Simulation summary

the gas-phase reaction SiF3(NCO) → SiF3 + NCO was studied in a collision-limit estimate on ωB97M(2)//PBE0-D3(BJ) (remark: not checked against measurements), where its upper-bound log10 k(p→∞) at 200 °C, with k in s⁻¹ equals -40.8, its upper-bound log10 k(p→∞) at 300 °C, with k in s⁻¹ equals -30.5 and its upper-bound log10 k(p→∞) at 400 °C, with k in s⁻¹ equals -23.2.
Within scalar-relativistic CCSD(T), a two-atom system of uncharged Kr and Ta in free space (collision treated classically, repulsive wall only, lowest state found, as a function of relative translational energy) (remark: not checked against measurements) is found to have a transport cross-section σ_tr at E = 100 eV of 5.13 Å², a transport cross-section σ_tr at E = 300 eV of 3.21 Å² and a transport cross-section σ_tr at E = 1000 eV of 1.78 Å².
the aqueous equilibrium [CrO3F]⁻ + HF ⇌ [CrO2F2(OH)]⁻ was studied in LC-ωPBE-D3(BJ)/SMD//B3LYP-D4 with no outer waters (remark: not checked against measurements, and ωB97M-V/SMD's mean absolute error on binding constants is 8.1 log units), where its base-10 logarithm of the equilibrium constant at 25 °C equals -11.8.
the elementary step HCOOH* + * → HCOO* + H* on W(110) was studied in optB88-vdW//rev-vdW-DF2 (remark: the same calculation in rev-vdW-DF2 missed its lab check), where its intrinsic activation energy of the surface step, from the adsorbed reactant equals 0.79 eV and its E_TS − E(gas-phase reactant) equals -1.02 eV.
the gas-phase dissociation SnHF⁻ → SnF + H⁻ was studied in ωB97M-V//ωB97X-D3(BJ) (remark: not checked against measurements), where its ΔE of dissociation at 0 K equals 2.91 eV.
An In atom (neighbours O at 2.10, 2.11, 2.14, 2.19 and 2.33 Å; nearest metal Zn at 2.90 Å; 1.91 Å from the defect) at an O vacancy (charge +1; the missing O was bonded to 2 In, 1 Ga and 1 Zn; nearest metals In at 1.7 Å, In at 1.9 Å, Ga at 2.2 Å, Zn at 3.0 Å and Ga at 3.4 Å) in amorphous InGaZnO_x (In/Ga/Zn molar ratio 3/1/2) was studied in HSE06 on r2SCAN geometries (remark: not checked against measurements; a learned potential made the glass; it may ionize in a larger cell; this method's Ga and In couplings were 30 to 70% too small in two measured radicals; the isotropic part lacks core polarization; this form is never the stable one in HSE06), where its isotropic hyperfine constant A_iso of ¹¹⁵In equals 1011 MHz, its weakest principal hyperfine coupling to the indium-115 nucleus equals 961 MHz, its principal ¹¹⁵In hyperfine coupling constant of intermediate magnitude equals 964 MHz and its largest-magnitude principal value of the ¹¹⁵In hyperfine tensor equals 1107 MHz.
Within r2SCAN+SOC, ScNi2Si2 (I4/mmm, No. 139) (remark: not checked against measurements) is found to have a ρλ along the a axis at constant λ of 11.4 ×10⁻¹⁶ Ω m², a ρ₀λ product along c (constant mean free path approximation) of 6.56 ×10⁻¹⁶ Ω m² and a ρλ averaged over directions at constant λ of 9.14 ×10⁻¹⁶ Ω m².
Within PBEsol, w-GaN:Y with Y at 16.7% of cation sites ((0001) film, ε_xx = ε_yy = +3%, single SQS cell (Ga40Y8N48), single ferroelectric domain) (remark: not checked against measurements) is found to have a piezoelectric coefficient e33 of 1.91 C/m2, a piezoelectric coefficient e31 of -0.34 C/m2, a piezoelectric coefficient e15 of -0.16 C/m2 and a substrate-clamped piezoelectric coefficient (e31,f) of -1.12 C/m2.
Within harmonic transition-state theory on optB88-vdW//rev-vdW-DF2, dissociation of adsorbed SiBrCl3 into SiBrCl2* and Cl* on Si-terminated t-WSi2(112) (tetragonal) (remark: the same calculation in rev-vdW-DF2 missed its lab check on barriers; a lower path, on which other bonds change too, may exist) is found to have a log10 of the forward rate constant in s⁻¹ at 200 °C of 5.9, a log10 of the forward rate constant in s⁻¹ at 300 °C of 7.3, a log10 of the forward rate constant in s⁻¹ at 400 °C of 8.2, a log10 k_b (s⁻¹ per site, unit coverages) at 300 °C of -6.4 and a log10 of the reaction probability per gas-surface collision at 300 °C of -4.8.
Within r²SCAN, manganese replacing zinc (MnZn) in zinc(II) oxide is found to have a m_loc(Mn), q = +1, PAW-sphere projection of 3.68 μB and a m_loc(Mn), q = 0, PAW-sphere projection of 4.43 μB.
Within B3LYP-D4/C-PCM, the intermediate in the aqueous cleavage of the Si-C bond of SiF3-CH2SiH3 (a cluster model of SiC or SiCO) by HF (3 further explicit waters, etchant at 1 mol/L, associative path; at this point: adduct) is found to have a length of the Si–C bond to the leaving group of 1.858 Å.
Within r2SCAN ΔSCF, a Zn atom (with a share of the trapped electrons; neighbours O at 1.92, 2.10 and 2.19 Å; nearest metal In at 2.68 Å; 1.73 Å from the defect) at an O vacancy (charge 0; the missing O was bonded to 1 In and 3 Zn; nearest metals In at 1.4 Å, Zn at 1.7 Å, Zn at 2.1 Å, Zn at 2.4 Å and Ga at 3.7 Å) in amorphous InGaZnO4 (cooled at 270 K/ps) (remark: not checked against measurements; a learned potential made the glass) is found to have a Zn 2p core-level binding energy shift relative to the Zn average in the defect-free film of 0.67 eV.
the reactant complex of the gas-phase ligand exchange Pt(CH3)3Cp + AlH3 → PtH(CH3)2Cp + AlH2(CH3) (total electron spin 0) was studied in PBE0-D3(BJ)//ωB97X-D3(BJ) (remark: not checked against measurements), where its enthalpy change from the free reactants at 298 K equals -83.4 kJ mol⁻¹.
Within PBE0-D3(BJ)//ωB97X-D3(BJ), the gas-phase dissociative ionization e⁻ + ICl3 → ICl2⁺ + Cl + 2 e⁻ (remark: not checked against measurements) is found to have a thermochemical threshold E_th(0 K) of 10.66 eV.
Within PBEsol on HSE06 geometries, Ti on Zr's site in monoclinic ZrO2 (P21/c) (charge -2, spin 1, about C1 symmetry, nucleus: Ti with 7 O at 2.15 to 2.35 Å, part of the defect and with the most spin) (remark: transition-metal guests' couplings missed their lab check; much of the isotropic part may be the PAW potential's error; the orbital term is left out, and may be large) is found to have a ⁴⁷Ti Fermi contact term a_iso of 26.3 MHz.
Within HSE06, iron replacing silicon (FeSi) in 4H-silicon carbide (most favourable atomic arrangement for each defect charge) (remark: not checked against measurements) is found to have a defect relaxation volume in charge state -1 at E_F = E_VBM of 4.7 Å^3, a relaxation volume of the defect with charge -1, electron chemical potential at the CBM of 4.4 Å^3, a strain derivative of the defect formation energy, dE_f/dε, for biaxial tension in the (001) plane, q = -1, E_F at the VBM of -92 meV/% and a strain sensitivity of the charged-state formation energy at the VBM, q = -1, uniaxial tensile stress along [100], signed per unit tensile strain of -36 meV/%.
The Zn_Cu-C_i pair in copper (Fm-3m, No. 225) (separated by 3.14 Å, 3 host atoms adjacent to both, 6 Cu around C, 108-site supercell) was studied in PBEsol on rescaled r2SCAN geometries (remark: not checked against measurements), where its binding energy (positive for attraction) equals 0.009 eV.
Within r2SCAN+rVV10//rev-vdW-DF2, RuO adsorbed on Ru(0001) precovered with 23.6 B per nm² (1.02 nm² cell) (remark: the same calculation in rev-vdW-DF2 missed its lab check on clean surfaces; the surface itself rearranges; the layer has a lower arrangement that the search missed; the search may have missed a lower arrangement of the layer) is found to have an E_f [reference phases: Ru(s), H2O(g), H2(g)] of -0.94 eV and an adsorption energy difference from the bare surface (positive if weaker) of -2.25 eV.
the gas-phase EI fragmentation pathway CoCl2(OH2) + e⁻ → CoCl(OH2) + Cl⁺ + 2e⁻ was studied in ωB97M-V//ωB97X-D3(BJ) (remark: not checked against measurements), where its thermochemical threshold E_th(0 K) equals 16.74 eV.
Within r²SCAN, rocksalt yttrium monophosphide (Fm-3m, No. 225) (structure optimized with r2SCAN) is found to have a ρ₀ × λ, isotropic constant electron mean free path of 103 ×10⁻¹⁶ Ω m².
The band of the torsion of OH bonded to Si (the lower in wavenumber of 2 such; 2 modes per cell) at the reacting site after the step O-SiHCl2* + H2O → O-SiHCl(OH)* + HCl (earlier: SiHCl3 binds at O-H and loses Cl as HCl) on amorphous SiO2 with 4.1 OH per nm² (1.5 nm² cell) was studied in rev-vdW-DF2 (remark: such values missed their lab check in r2SCAN+rVV10; one small patch, and a learned potential made the glass; the product may have lower forms; less sure, as it couples to atoms that were held), where its intensity-weighted band centre (harmonic) equals 587 cm-1.
Within r2SCAN+rVV10//rev-vdW-DF2, the surface reaction Si2* → 2 Si* over the Al-terminated (110) plane of Al3Ti (remark: the same calculation in rev-vdW-DF2 missed its lab check) is found to have an intrinsic activation energy of the surface step, from the adsorbed reactant of 0.29 eV.
an antiparallel bilayer of SnSe2 midway between AbC AcB and AbC BaC stacking (under a vertical pressure of 1 GPa, sites lettered from the bottom, anions in capitals) was studied in r2SCAN+rVV10 (remark: not checked against measurements), where its stacking energy (enthalpy) referenced to AbC AcB equals 30.59 meV per unit cell and its vertical distance between the nearest atomic planes of adjacent layers equals 3.064 Å.
A Zn atom (with a share of the trapped electrons; neighbours O at 1.92, 1.92 and 1.98 Å; nearest metal Ga at 2.51 Å; 4.36 Å from the defect) at an O vacancy holding one H (charge -1; as H on metal; the missing O was bonded to 2 In, 1 Ga and 1 Zn; nearest metals In at 2.0 Å, In at 2.2 Å, Ga at 2.2 Å, Zn at 2.3 Å and Ga at 3.5 Å) in amorphous InGaZnO_x (In/Ga/Zn molar ratio 1/3/2) was studied in r2SCAN ΔSCF (remark: not checked against measurements; a learned potential made the glass; metals trap two of the electrons, and in HSE06 such forms are almost never as stable as charge +1; without the cell's charged background, about 0.2 eV higher per unit of positive charge), where its Zn 2p core-level binding energy shift relative to the Zn average in the defect-free film equals 0.25 eV.
Within r²SCAN, an In atom (with a share of the trapped electrons; neighbours O at 2.12, 2.13, 2.17, 2.23 and 2.28 Å; nearest metal Zn at 2.82 Å; 2.1 Å from the defect) at an O vacancy (charge 0; the missing O was bonded to 3 In and 1 Zn; nearest metals Zn at 1.9 Å, In at 2.1 Å, In at 2.2 Å, In at 2.7 Å and Zn at 3.3 Å) in a-InZnO (In:Zn = 1:1) (remark: such values missed their lab check, which had only other elements; a learned potential made the glass; the structure isn't a minimum in HSE06; it may ionize in a larger cell) is found to have a quadrupole coupling constant C_Q of ¹¹⁵In of 109 MHz and a η (EFG) of 0.45.
Within PBEsol on r2SCAN geometries, interstitial hydrogen at an intrinsic stacking fault on the (111) plane of aluminum antimonide (F-43m, No. 216) (defect charge of +1) (remark: not checked against measurements) is found to have a minimum segregation energy over sites in the planar fault, for the side of the polar fault on which the defect has the lower energy, negative if bound to the fault of -0.034 eV.
Within PBEsol, germanium replacing nickel (GeNi) in CaF2-type nickel disilicide (remark: not checked against measurements) is found to have an Ω_rel of 14.8 Å^3, a slope of the defect formation energy versus biaxial strain in the (001) plane (tensile positive) of -84 meV/% and a dE_f/dε (uniaxial stress ∥ [100], tensile ε > 0) of -25 meV/%.
Within HSE06 + Boltzmann transport with a constant relaxation time, CsTe2O6 (Fd-3m) (r2SCAN structure) (remark: the same calculation in r2SCAN missed its lab check on Hall coefficients for a constant mean free path; its Fermi surface is small, so slight doping could change this greatly; the mean Hall coefficient's sign depends on the scattering that is assumed) is found to have an ordinary Hall coefficient for ω_cτ ≪ 1 at 295 K (R_H < 0 for electrons) of -10.8 ×10⁻¹⁰ m³/C.
Within r2SCAN+rVV10//rev-vdW-DF2, the reaction Co(iPr-dad)2(g) + 3/2 Si2Cl6(g) → CoSi(s) + 2 SiCl2(g) + 2 CH3CN(g) + 3/2 C2H4(g) + 9/2 C2H2(g) + 5 HCl(g) + 2 NH3(g) (iPr-dad: 1,4-diisopropyl-1,4-diazabutadiene) (remark: this method missed its lab check, putting depositions too far uphill) is found to have a ΔE_elec of reaction of 22.18 eV, a ΔG_rxn (200 °C, each gas at 1 bar) of 9.69 eV, a ΔG_rxn (300 °C, each gas at 1 bar) of 7.39 eV and a ΔG_rxn (400 °C, each gas at 1 bar) of 5.11 eV.
A Ga atom (neighbours O at 1.81, 1.82, 1.83 and 1.88 Å; nearest metal Ga at 2.97 Å; 2.27 Å from the defect) at an O vacancy holding one H (charge 0; as H on metal; the missing O was bonded to 3 Ga; nearest metals Ga at 1.8 Å, Ga at 1.9 Å, Ga at 2.3 Å, Ga at 2.9 Å and Ga at 3.3 Å) in a-GaZnO (Ga:Zn = 5:1) was studied in LAK on r2SCAN geometries (remark: not checked against measurements; a learned potential made the glass; the isotropic part lacks core polarization; this form is never the stable one in HSE06), where its isotropic ⁶⁹Ga hyperfine interaction A_iso equals 111 MHz, its smallest-magnitude principal value of the ⁶⁹Ga hyperfine tensor equals 107 MHz, its intermediate-magnitude principal component of the gallium-69 hyperfine interaction equals 107 MHz and its ⁶⁹Ga hyperfine tensor eigenvalue of greatest magnitude equals 119 MHz.
YCl3 + Si2H6 → Y(SiH3)Cl2 + SiH3Cl (silylation, gas phase) was studied in r2SCAN-D4//ωB97X-D3(BJ) (remark: not checked against measurements; the saddle lies below the separated products), where its Δ‡H at 298 K (singlet PES, referenced to separated reactants) equals 93.1 kJ mol⁻¹.
Within rev-vdW-DF2, the band of the antisymmetric Si-N stretch of NH bonded to two Si (one mode per cell) at the reacting site after the step N-H* + SiMe3Cl → N-SiMe3* + HCl on β-Si3N4(0001) with surface densities of 6.0 nm⁻² for NH2 and 6.0 nm⁻² for NH (in-plane cell area of 1.5 nm²) (remark: the product may have lower forms) is found to have an average bond length for the stretching mode of 1.731 Å.